{"compound": "Fe2HfMo6O24Tl2 (111)", "space_group": "P-1", "method": "r²SCAN+U", "ΔE_ads(H2O) at a metal/metalloid cation site [eV]": -1.21, "ΔE_ads(CO) at a metal/metalloid cation site [eV]": -0.53, "cation-site adsorption energy of CO relative to that of H2O [eV]": 0.68}
{"compound": "AlNi2Tb2", "space_group": "Cmmm", "method": "r²SCAN", "shear modulus of elasticity [GPa]": 40, "Young's modulus [GPa]": 103}
{"compound": "Mg4MoO16Ti5", "space_group": "P1", "method": "r²SCAN", "magnetization M [μB per atom]": 0.00}
{"compound": "Fe7Ni3", "space_group": "C2/m", "method": "r²SCAN", "remark": "58% if the elements aren't told apart", "largest {hkl} Wulff area fraction [%]": 19.9}